crystal & symmetry & system & theory & remark & result \\
\hline
Na2N3I & P4/mbm & - & LDA & doubtful: it includes the strain energy of another functional's geometry & E$_{form}$ -0.8 eV atom⁻¹ \\
BaLaAgS$_{3}$ & Cmcm & -3% uniaxial strain along [001] & HSE06 & - & longest S bond length in the first coordination shell 3.135 Å; avg. transverse strain ε$_{T}$ 0.729 % \\
Mg$_{3}$Ir$_{2}$RhGa$_{3}$ & P$\bar{6}$2m & - & LDA & - & DOS within ~0.2 eV of E$_{F}$ 0.368 states/eV per atom \\
Ca$_{2}$HfZrSbP$_{3}$ & Pm & - & r²SCAN & without LO-TO splitting & highest phonon wavenumber at q = 0 (without LO–TO splitting) 315 1/cm \\
Sc2HfInC & P4/mmm & +1% uniaxial strain along [110] & r²SCAN & - & lowest optical phonon frequency at Γ (imaginary shown as negative) 118.8 1/cm \\
AlIn$_{2}$N$_{3}$ & Imm2 & - & r²SCAN & - & speed of sound (shear waves, polycrystal) 3.529 km/s; Debye temperature (elastic) 490.6 K \\
SrMg2Ti2O7 & Imm2 & - & r2SCAN+rVV10 & - & atomic volume 11 Å³ per atom \\
Na$_{3}$Li$_{3}$TePo$_{2}$ & Imm2 & - & PBEsol+SOC & - & calculated band gap 1.1 eV \\
AlB2As3 & I-4m2 & at 5 GPa & r²SCAN & - & calculated minimum vertical band gap 0.891 eV \\
CdHg3SSe2Te & Cm & - & HSE06 & - & E$_{form}$ -0.4 eV atom⁻¹ \\
Ti2TaVC4 & R-3m & - & MACE-MPA-0 (machine-learned potential) & - & polycrystalline shear modulus in the Voigt-Reuss-Hill approximation 210.5 GPa; Hill-averaged Young's modulus 515.1 GPa; elastic modulus C$_{11}$ 582.0 GPa; elastic modulus C$_{12}$ 161.6 GPa; elastic modulus C$_{13}$ 188.8 GPa; elastic modulus C$_{33}$ 549.4 GPa \\
BaLaCu$_{2}$As$_{2}$ & P$\bar{3}$m1 & - & SCAN & doubtful: it includes the strain energy of another functional's geometry & E$_{form}$ -1.0 eV atom⁻¹ \\
TiVMoPt & F$\bar{4}$3m & - & PBEsol & - & bulk modulus B$_{0}$ 231 GPa \\
NaInW$_{2}$O$_{8}$ & P$\bar{3}$m1 & - & optB88-vdW & doubtful: it includes the strain energy of another functional's geometry & E$_{form}$ -2.2 eV atom⁻¹ \\
Zn$_{2}$SnGePAs$_{3}$ & P1 & - & r2SCANh & - & calculated band gap 1.3 eV \\
HfZr$_{2}$TiO$_{8}$ & P$\bar{4}$2m & -1% biaxial strain in the (100) plane & PBEsol & - & lowest optical phonon frequency at Γ (imaginary shown as negative) 117.4 1/cm; mean clamped-ion dielectric constant 5.755; n$_{avg}$ (long-wavelength limit, mean over directions) 2.399 \\
2H delafossite AuAlO$_{2}$ & - & - & r²SCAN & - & elastic modulus C$_{33}$ 516.9 GPa; elastic modulus C$_{44}$ 34.98 GPa; ν$_{VRH}$ 0.324; polycrystalline longitudinal sound velocity 5.613 km/s; speed of sound (shear waves, polycrystal) 2.866 km/s; Debye temperature (elastic) 428.3 K \\
NiZnAs & P4/nmm & - & LDA & doubtful: it includes the strain energy of another functional's geometry & E$_{form}$ -0.3 eV atom⁻¹ \\
Sb$_{4}$AlNAs$_{4}$ & I$\bar{4}$ & -0.5% uniaxial strain along [110] & PET-OMAD-S (machine-learned potential) & doubtful: the cells may differ in a second way, such as a distortion that only some of them made, so their differences needn't come from the stated change & atomic volume 24 Å³ per atom \\
LaHfSbO6 & P312 & - & PET-MAD-S 1.6 (machine-learned potential) & - & polycrystalline shear modulus in the Voigt-Reuss-Hill approximation 55.61 GPa; Hill-averaged Young's modulus 146.5 GPa; elastic modulus C$_{11}$ 257.0 GPa; elastic modulus C$_{12}$ 129.4 GPa; elastic modulus C$_{13}$ 90.43 GPa; elastic modulus C$_{33}$ 142.9 GPa \\
RbNaZn$_{2}$P$_{2}$ & P$\bar{3}$m1 & - & GAM & - & Debye temperature (elastic) 291.2 K \\
LiZn2ScSe4 & I-42m & - & vdW-DF2 & without LO-TO splitting & highest phonon wavenumber at q = 0 (without LO–TO splitting) 316 1/cm \\
TaIr$_{2}$Ni & P4/mmm & - & r2SCAN-L & - & atomic volume 14 Å³ per atom \\
Mg2Sc2Au2AgZn & P-4m2 & - & PBEsol & without LO-TO splitting & highest phonon wavenumber at q = 0 (without LO–TO splitting) 262 1/cm \\